Calculated properties

Within rev-vdW-DF2, Bi3 Ga1 S3 Se1 Te2 [Pm, No. 6] (remark: doubtful) is found to have an orientationally averaged effective hole mass (harmonic average) of 0.823 m₀.
Al1 Ge1 Li1 O6 Si1 [P2, No. 3] was studied in LDA, where its orientationally averaged effective hole mass (harmonic average) equals 2.363 m₀.